First-principles data

orthorhombic antipolar Hf<sub>0.5</sub>Zr<sub>0.5</sub>O<sub>2</sub> (space group No. 61, Pbca) containing cerium on 25% of its cation sites, stress-free, one quasi-random Hf12Zr12Ce8O64 cell
functional: HSE06 on r2SCAN+rVV10 geometries
remark: not checked against measurements
HOMO energy relative to the polar Pca2_1 phase, anion-aligned: -0.10 eV
ΔE<sub>CBM</sub> vs polar Pca21 phase (anion alignment): 0.00 eV

Rh (Fm-3m, No. 225), interstitial F (F<sub>i</sub>)
functional: r2SCAN + defect scattering theory
dilute-limit defect resistivity per at.%: 4.10 μΩ cm per at.%

V_N near the Si<sub>3</sub>N<sub>4</sub>/GaN interface on the polar faces of GaN, 3.7 Å into the amorphous Si3N4 from interface 1, the Ga face, (0001), of GaN against Si3N4, at a site bonded to 3 Si
functional: HSE06
remark: one site in one model
net spin polarization N↑ − N↓ in charge state +1: 0.00 μ_B
minimum Si–Si distance across the vacancy (q = +1): 2.86 Å

amorphous In-Ga-Zn-O (In:Ga:Zn = 1:4:1), H atom (of a hydroxyl; nearest O at 1.008 and 1.58 Å; its O has Ga at 1.87 Å (which has 4 O), Ga at 2.11 Å (6 O), Ga at 2.22 Å (5 O)) at an O vacancy holding two H (charge +2; as one H on metal and a hydroxyl; the missing O was bonded to 1 In and 2 Ga; nearest metals Ga at 1.6 Å, Ga at 2.0 Å, In at 2.6 Å, Ga at 3.2 Å and Ga at 3.3 Å)
functional: HSE06 on r2SCAN geometries
remark: such values missed their lab check, which had only other elements; a learned potential made the glass
²H quadrupolar coupling constant (C_Q): 0.173 MHz
electric-field-gradient (EFG) asymmetry η: 0.08